Simulation summary

compound & symmetry & system & method & remark & result \\
\hline
CuPdP2O7 & C2/c & at 300 K & DFT-r2SCAN & - & a-axis phonon thermal conductivity κph 6.1 W/m·K; κL,b 4.0 W/m·K; lattice thermal conductivity along the c axis 5.0 W/m·K \\
Cd5ZnO6 & C2/m & - & r2SCAN + SOC & The undoped crystal's own electrons and holes change the coefficient by 10 μV/K or more up to 10¹⁹ per cm³ at 300 K, up to 10²⁰ at 600 K and up to 10²⁰ at 900 K, and the second set's often at heavier doping and lower temperature too. Those values, of which some even have their sign reversed, hang on the gap, and on giving electrons and holes the same relaxation time. r2SCAN usually makes a gap too narrow. HSE06 gives these bands a gap of 1.02 eV & undoped conductivity-to-relaxation-time ratio in the third most conductive principal direction at 300 K 0.092 ×10¹⁸ per Ω m s; undoped conductivity-to-relaxation-time ratio in the third most conductive principal direction at 600 K 1.4 ×10¹⁸ per Ω m s; undoped conductivity-to-relaxation-time ratio in the third most conductive principal direction at 900 K 4.1 ×10¹⁸ per Ω m s \\
Li3GaSiO5 & Pna21 & at a temperature of 300 K & DFT-r2SCAN & - & lattice thermal conductivity (kL) 11 W/m·K; phonon thermal conductivity of the isotopically pure crystal 12 W/m·K; lattice thermal conductivity of a polycrystal with 100 nm grains 6.4 W/m·K; lattice thermal diffusivity 4.1 mm²/s; CV/V 2.78 MJ/(m³ K); heat-capacity-weighted relative anharmonic linewidth (% of phonon frequency) 1.1 \\
KAg2NbSe4 & Ama2 & - & r2SCAN+rVV10 & - & calculated E_gap 1.59 eV \\
SmMgIn & P-62m & - & DFT-HSE06 & - & undoped Seebeck coefficient at 300 K -11 μV/K; undoped Seebeck coefficient at 600 K -18 μV/K; undoped Seebeck coefficient at 900 K -21 μV/K \\
ordered AgGa0.5Al0.5O2 & P-3m1 & - & r2SCAN + SOC & - & undoped conductivity σ divided by scattering time τ at 900 K 0.0019 ×10¹⁸ per Ω m s \\
AuAlSe2 & P42/m & - & r2SCAN+rVV10 & - & calculated spin-orbit-corrected direct band-gap energy 3.20 eV \\
Sn4Se3S & Pm & - & r2SCAN and r2SCAN+rVV10 & - & refractive index for light polarized at θ = 84° from z and φ = 0° from x 3.684; refractive index for light polarized at θ = 6° from z and φ = 180° from x 3.772; nb 3.942 \\
Na3Y(BO3)2 & P21/c & - & DFT-r2SCAN & - & static dielectric constant κ 9.1 \\
Rh6SnSb & Fm-3m & - & PBEsol + SOC & - & free-carrier plasma frequency 3.8 eV; rms Fermi velocity √⟨v_F²⟩ 0.28 ×10⁶ m/s; D(EF) including both spins 1.07 per eV per atom; total e–ph coupling constant 0.41; transport electron-phonon coupling constant 0.43; phonon energy at which the cumulative transport electron-phonon coupling reaches half its total 17 meV \\
SrGa2S4 & I422 & at a temperature of 300 K & DFT-r2SCAN & - & phonon frequency below which 50% of the heat is carried 76 cm⁻¹; phonon frequency below which 90% of the heat is carried 149 cm⁻¹ \\
AgBS2 & P21 & - & DFT-r2SCAN & - & electron Fröhlich parameter αe 1.75; Eb (electron polaron) 46 meV; electron polaron mass 2.9 m₀; Fröhlich coupling constant α for holes 1.77; polaron binding energy for holes 47 meV; hole-polaron mass m_pol 3.0 m₀ \\